Simulation summary

## IrSrF6 (R-3)
r2SCAN results
elastic constant C11: 17.7 GPa
elastic constant C12: 6.8 GPa
elastic constant C13: 11.7 GPa
elastic constant C33: 34.7 GPa
elastic constant C44: 16.8 GPa
elastic constant C14: -7.0 GPa